Simulation summary

compound; space group; method; result
Ge4Pt2Rh; R-3m, #166; DFT-r2SCAN; "unscreened plasma energy of free electrons 5.99 eV; least unscreened plasma energy over polarisations 4.56 eV; lowest plasmon 17.84 eV; plasmonic quality −ε1/ε2 at 633 nm 0.29; sunlight absorbed by an opaque piece 38 %; daylight through a 10 nm film 30 %"
RhCu5Zn2; Pbam; DFT-r2SCAN; "unscreened plasma energy of free electrons 4.84 eV; least unscreened plasma energy over polarisations 4.08 eV; lowest plasmon 10.86 eV; plasmonic quality −ε1/ε2 at 633 nm 0.32; sunlight absorbed by an opaque piece 31 %; daylight through a 10 nm film 21 %"
Hf4RhZn3; P4/mmm, #123; DFT-r2SCAN; "unscreened plasma energy of free electrons 3.20 eV; least unscreened plasma energy over polarisations 2.60 eV; lowest plasmon 15.86 eV; sunlight absorbed by an opaque piece 43 %; daylight through a 10 nm film 21 %; width of hyperbolic range 0.00 eV"
Al2LaMg3; Immm, #71; DFT-r2SCAN; "unscreened plasma energy of free electrons 2.42 eV; lowest plasmon 12.01 eV; plasmonic quality −ε1/ε2 at 633 nm 0.20; sunlight absorbed by an opaque piece 37 %; daylight through a 10 nm film 15 %; width of hyperbolic range 0.00 eV"
Au6MgZn2; P-3m1, #164; DFT-r2SCAN; "unscreened plasma energy of free electrons 8.02 eV; least unscreened plasma energy over polarisations 7.54 eV; plasmonic quality −ε1/ε2 at 633 nm 2.6; sunlight absorbed by an opaque piece 17 %; daylight through a 10 nm film 40 %; width of hyperbolic range 0.00 eV"
GaNi2O4; Fd-3m, #227; r²SCAN+U; "unscreened plasma energy of free electrons 1.92 eV; lowest plasmon 1.25 eV; width of clear window above plasmon 0.00 eV; mean interband ε2 from 800 to 2500 nm 6.6"
CrFe7; I4/mmm; DFT-r2SCAN; "unscreened plasma energy of free electrons 4.17 eV; least unscreened plasma energy over polarisations 3.39 eV; lowest plasmon 9.10 eV; plasmonic quality −ε1/ε2 at 633 nm 0.12; sunlight absorbed by an opaque piece 37 %; daylight through a 10 nm film 17 %"
Ca2Ni4P3Zn; P-4m2, #115; DFT-r2SCAN; "unscreened plasma energy of free electrons 4.14 eV; least unscreened plasma energy over polarisations 3.44 eV; lowest plasmon 17.01 eV; plasmonic quality −ε1/ε2 at 633 nm 0.19; sunlight absorbed by an opaque piece 43 %; daylight through a 10 nm film 36 %"
As2CrO2Y2Zn; P-4m2, #115; DFT-r2SCAN; "unscreened plasma energy of free electrons 1.60 eV; least unscreened plasma energy over polarisations 0.35 eV; lowest plasmon 1.36 eV; width of clear window above plasmon 0.00 eV; sunlight absorbed by an opaque piece 71 %; daylight through a 10 nm film 68 %"
MgSrZn; P21/c, #14; DFT-r2SCAN; "unscreened plasma energy of free electrons 3.27 eV; least unscreened plasma energy over polarisations 2.68 eV; lowest plasmon 9.77 eV; plasmonic quality −ε1/ε2 at 633 nm 1.3; sunlight absorbed by an opaque piece 27 %; daylight through a 10 nm film 39 %"
Mo6Nb5V; Immm, #71; DFT-r2SCAN; "unscreened plasma energy of free electrons 7.64 eV; least unscreened plasma energy over polarisations 7.21 eV; lowest plasmon 11.10 eV; plasmonic quality −ε1/ε2 at 633 nm 0.10; sunlight absorbed by an opaque piece 32 %; daylight through a 10 nm film 18 %"
AgAl2Cu5; Pbam, #55; DFT-r2SCAN; "unscreened plasma energy of free electrons 8.47 eV; least unscreened plasma energy over polarisations 8.29 eV; lowest plasmon 13.08 eV; plasmonic quality −ε1/ε2 at 633 nm 2.6; sunlight absorbed by an opaque piece 22 %; daylight through a 10 nm film 46 %"
Al4LaNi2Sc; Amm2, #38; DFT-r2SCAN; "unscreened plasma energy of free electrons 3.36 eV; least unscreened plasma energy over polarisations 2.62 eV; lowest plasmon 14.37 eV; sunlight absorbed by an opaque piece 44 %; daylight through a 10 nm film 23 %; width of hyperbolic range 0.00 eV"
Al6Y; P4/nbm, #125; DFT-r2SCAN; "unscreened plasma energy of free electrons 4.70 eV; least unscreened plasma energy over polarisations 2.99 eV; lowest plasmon 14.60 eV; plasmonic quality −ε1/ε2 at 633 nm 0.03; sunlight absorbed by an opaque piece 31 %; daylight through a 10 nm film 11 %"
Ir2NbNi; P4/mmm, #123; DFT-r2SCAN; "unscreened plasma energy of free electrons 4.31 eV; least unscreened plasma energy over polarisations 3.85 eV; lowest plasmon 13.99 eV; sunlight absorbed by an opaque piece 38 %; daylight through a 10 nm film 8 %; width of hyperbolic range 0.00 eV"
AgCaPtSr; Amm2, #38; DFT-r2SCAN; "unscreened plasma energy of free electrons 4.09 eV; least unscreened plasma energy over polarisations 3.25 eV; lowest plasmon 6.36 eV; plasmonic quality −ε1/ε2 at 633 nm 0.20; sunlight absorbed by an opaque piece 49 %; daylight through a 10 nm film 36 %"